First-principles data

Crystal & Symmetry & System & Method & Result \\
\hline
hexagonal ordered LaI$_{1.5}$Br$_{1.5}$ & No. 174 & (11$\bar{2}$0) plane strained biaxially by -3%, remaining dimensions unchanged & PBEsol & harmonic mean of the directional hole effective masses 0.599 m₀; strain energy E$_s$ 15.51 meV/atom; mean in-plane stress σ$_∥$ (positive = tensile) -2.592 GPa \\
Ti2IrPtSi4 & Pm & - & PET-OMat-S (machine-learned potential) & atomic volume 14.7 Å³ per atom \\
Fe6PtNi & P4/mmm & +1.5% uniaxial strain along [110], other dimensions held & SCAN & net spin moment 2.28 μB per atom \\
rhombohedral Y$_2$Ru$_3$Ni intermetallic & No. 166 & +1% (11$\bar{2}$0) biaxial strain & RPBE & average DOS within approximately ±0.2 eV of the Fermi level 0.732 states/eV per atom \\